Calculated properties

- rhombohedral CaSrNCl (R-3m): r²SCAN, on the structure from r²SCAN+rVV10 optical relative permittivity at the r²SCAN level 4.34
- orthorhombic AuCl (gold monochloride) (Cmme): r²SCAN, on the structure from r²SCAN+D4 optical relative permittivity at the r²SCAN level 4.87
- tetragonal CuLi2RbS2 (I4/mmm): r²SCAN, on the structure from r²SCAN+rVV10 optical relative permittivity at the r²SCAN level 3.83
- triclinic CuRb2P3S9 (P1): r²SCAN, on the structure from HSEsol optical relative permittivity at the r²SCAN level 3.89
- monoclinic Sr2BC3N3 (Cm): r²SCAN, on the structure from r²SCAN optical relative permittivity at the r²SCAN level 4.90